Computed values

## Pt3MgO6 (#65)
r2SCAN+U results
share of the heat-carrying phonons' scattering that is by four-phonon collisions at 300 K by the Boltzmann equation in r2SCAN+U: 6.4 %
rise in the lattice thermal conductivity in r2SCAN+U at 300 K with one isotope of each element: 1.31 %

## delafossite CuFeO2 (R-3m)
r2SCAN+U+rVV10 results
share of the heat-carrying phonons' scattering that is by four-phonon collisions at 300 K by the Boltzmann equation in r2SCAN+U: 20.1 %
free path beyond which half of the heat is carried at 300 K by the Boltzmann equation in r2SCAN+U: 79.5 nm

## MnMgLa2O6 (#14), temperature: 300, grain: 50
r2SCAN+U results
share of the heat-carrying phonons' scattering that is by four-phonon collisions at 300 K by the Boltzmann equation in r2SCAN+U: 7.9 %
free path beyond which half of the heat is carried at 300 K by the Boltzmann equation in r2SCAN+U: 21.8 nm
share of the lattice thermal conductivity in r2SCAN+U at 300 K that is left in grains of 50 nm: 67.3 %

## brunogeierite (Fe2GeO4), temperature: 300, grain: 50
r2SCAN+U results
share of the heat-carrying phonons' scattering that is by four-phonon collisions at 300 K by the Boltzmann equation in r2SCAN+U: 3.6 %
free path beyond which half of the heat is carried at 300 K by the Boltzmann equation in r2SCAN+U: 45.8 nm
share of the lattice thermal conductivity in r2SCAN+U at 300 K that is left in grains of 50 nm: 52.1 %

## quadruple perovskite Fe4Cu3NdO12
r2SCAN+U+rVV10 results
share of the heat-carrying phonons' scattering that is by four-phonon collisions at 300 K by the Boltzmann equation in r2SCAN+U: 3.3 %

## NiAsO3 (#162), temperature: 300, grain: 50
r2SCAN+U results
share of the heat-carrying phonons' scattering that is by four-phonon collisions at 300 K by the Boltzmann equation in r2SCAN+U: 3.3 %
free path beyond which half of the heat is carried at 300 K by the Boltzmann equation in r2SCAN+U: 88.2 nm
share of the lattice thermal conductivity in r2SCAN+U at 300 K that is left in grains of 50 nm: 40.1 %

## CoCaF6 (#148)
r2SCAN+U+rVV10 results
share of the heat-carrying phonons' scattering that is by four-phonon collisions at 300 K by the Boltzmann equation in r2SCAN+U: 27.1 %
free path beyond which half of the heat is carried at 300 K by the Boltzmann equation in r2SCAN+U: 8.3 nm

## MoI3 (P63/mcm)
r2SCAN+U+rVV10 results
share of the heat-carrying phonons' scattering that is by four-phonon collisions at 300 K by the Boltzmann equation in r2SCAN+U: 22.2 %
free path beyond which half of the heat is carried at 300 K by the Boltzmann equation in r2SCAN+U: 21.0 nm

## LuCuO3 (Pnma)
r2SCAN+U results
share of the heat-carrying phonons' scattering that is by four-phonon collisions at 300 K by the Boltzmann equation in r2SCAN+U: 5.3 %

## Ni2NaIO6 (#148), temperature: 300
r2SCAN+U results
share of the heat-carrying phonons' scattering that is by four-phonon collisions at 300 K by the Boltzmann equation in r2SCAN+U: 13.8 %
free path beyond which half of the heat is carried at 300 K by the Boltzmann equation in r2SCAN+U: 31.1 nm

## SrCoRuO5 (P21/c), temperature: 300
r2SCAN+U results
share of the heat-carrying phonons' scattering that is by four-phonon collisions at 300 K by the Boltzmann equation in r2SCAN+U: 3.4 %
free path beyond which half of the heat is carried at 300 K by the Boltzmann equation in r2SCAN+U: 30.7 nm

## TiNiTeO6 (#102), temperature: 300
r2SCAN+U results
share of the heat-carrying phonons' scattering that is by four-phonon collisions at 300 K by the Boltzmann equation in r2SCAN+U: 2.8 %
free path beyond which half of the heat is carried at 300 K by the Boltzmann equation in r2SCAN+U: 83.3 nm